First-principles data

In2Te3 in Imm2 by r2SCAN+rVV10 -> ΔE_f -0.41 eV atom⁻¹ [measured: In2Te3 (F-43m): formation enthalpy = -47.4 kcal/mol (298 K, combustion calorimetry)]